| formula | system | theory | remark | result |
|---|---|---|---|---|
| AlClF* → AlF* + Cl* on the Al-terminated NiAl(100) surface | - | harmonic transition-state theory on r2SCAN+rVV10//rev-vdW-DF2 | the same calculation in rev-vdW-DF2 missed its lab check on barriers | log10 k_fwd (s⁻¹) at 200 °C 8.6; log10 k_fwd (s⁻¹) at 300 °C 9.3; log10 k_fwd (s⁻¹) at 400 °C 9.9; log10 of the site-normalized backward rate constant in s⁻¹ at unit coverages, 300 °C 5.8 |
| SiH₃CH₃(ads) → CH₃(ads) + SiH₃(ads) on Mo₃Si(110) (Si termination, I precoverage 5.9 nm⁻²) | 1.35 nm² cell | harmonic transition-state theory on r2SCAN+rVV10//rev-vdW-DF2 | the same calculation in rev-vdW-DF2 missed its lab check on clean surfaces' barriers; the layer rearranges into a higher form than its reference, and a lower one may exist | log10 k_fwd (s⁻¹) at 200 °C -6.4; log10 k_fwd (s⁻¹) at 300 °C -3.7; log10 k_fwd (s⁻¹) at 400 °C -1.8; log10 of the reactive uptake coefficient at 300 °C, excluding site blocking by the layer -16.6 |
| the reaction CH3OH* → CH2OH* + H* on Rh(111) precovered with 1.3 hfac per nm² | 1.57 nm² cell, hfac: hexafluoroacetylacetonate | harmonic transition-state theory on r2SCAN+rVV10//rev-vdW-DF2 | the same calculation in rev-vdW-DF2 missed its lab check on clean surfaces' barriers; the slab's lower magnetic state isn't used | log10 k_fwd (s⁻¹) at 200 °C 6.0; log10 k_fwd (s⁻¹) at 300 °C 7.2; log10 k_fwd (s⁻¹) at 400 °C 8.0; log10 of the site-normalized backward rate constant in s⁻¹ at unit coverages, 300 °C 6.4 |
| elementary step SiCl₂SiCl₃* → SiCl₃* + SiCl₂* over (Ni,Si)-terminated NiSi(010) indexed with b < a < c | - | harmonic transition-state theory on optB88-vdW//rev-vdW-DF2 | the same calculation in rev-vdW-DF2 missed its lab check on barriers; the saddle has no imaginary mode on a rigid slab | log10 k_fwd (s⁻¹) at 200 °C 8.4; log10 k_fwd (s⁻¹) at 300 °C 9.1; log10 k_fwd (s⁻¹) at 400 °C 9.6; log10 of the site-normalized backward rate constant in s⁻¹ at unit coverages, 300 °C 1.3 |